[DFT-r2SCAN] Li16Nb2ON8 [R-3], at 600 K: frequency at which the normalised accumulated lattice thermal conductivity for 100 nm crystallites reaches 50% = 98 cm^-1, frequency at which the normalised accumulated lattice thermal conductivity for 100 nm crystallites reaches 90% = 259 cm^-1
[r2SCAN + spin-orbit coupling] Cu1 Mg1 P2 Y1 [No. 156] (remark: The undoped crystal's own electrons and holes change the coefficient by 10 μV/K or more up to 10¹⁹ per cm³ at 600 K and up to 10¹⁹ at 900 K, and the second set's often at heavier doping and lower temperature too. Those values hang on the gap, and on giving electrons and holes the same relaxation time. r2SCAN usually makes a gap too narrow. HSE06 gives these bands a gap of 0.77 eV): undoped conductivity σ along lattice vector a divided by scattering time τ at 300 K = 0.0020 ×10¹⁸ per Ω m s, undoped conductivity σ along lattice vector a divided by scattering time τ at 600 K = 0.24 ×10¹⁸ per Ω m s, undoped conductivity σ along lattice vector a divided by scattering time τ at 900 K = 1.5 ×10¹⁸ per Ω m s, c-axis electrical conductivity per relaxation time σ/τ of the undoped material at 300 K = 0.0011 ×10¹⁸ per Ω m s, c-axis electrical conductivity per relaxation time σ/τ of the undoped material at 600 K = 0.12 ×10¹⁸ per Ω m s, c-axis electrical conductivity per relaxation time σ/τ of the undoped material at 900 K = 0.69 ×10¹⁸ per Ω m s
[r2SCAN + spin-orbit coupling] Ba2 Ca2 P2 Se1 [No. 139], electron transport (remark: The undoped crystal's own electrons and holes change the coefficient by 10 μV/K or more up to 10¹⁹ per cm³ at 900 K, and the second set's often at heavier doping and lower temperature too. Those values hang on the gap, and on giving electrons and holes the same relaxation time. r2SCAN usually makes a gap too narrow. HSE06 gives these bands a gap of 1.00 eV): maximum S²σ/τ at 300 K = 3.4 ×10¹⁰ W/(m K² s), maximum S²σ/τ at 600 K = 9.3 ×10¹⁰ W/(m K² s), maximum S²σ/τ at 900 K = 15 ×10¹⁰ W/(m K² s)
[HSE06 + spin-orbit coupling] S2 Sc1 Tl1 [No. 194], electron transport: thermopower at 600 K for a doping level of 1e+18 cm⁻³ = -720 μV K⁻¹, thermopower at 600 K for a doping level of 1e+19 cm⁻³ = -522 μV K⁻¹, thermopower at 600 K for a doping level of 1e+20 cm⁻³ = -325 μV K⁻¹, thermopower at 600 K for a doping level of 1e+21 cm⁻³ = -136 μV K⁻¹